ωB97M-V/SMD//B3LYP-D4 with 12 explicit outer waters run on dissociation of [Ce(C₂H₄NO₂)(H₂O)₇]²⁺ into [Ce(C₂H₄NO₂)(OH)(H₂O)₅]⁺, H₂O and H⁺ in water, ligand, in any protonation state: glycinate (remark: this method missed its lab check; the method's mean absolute error on like measurements is 1.6 log units) finished: pKa (25 °C) = 10.7, ΔrG⦵(25 °C) = 60.8 kJ/mol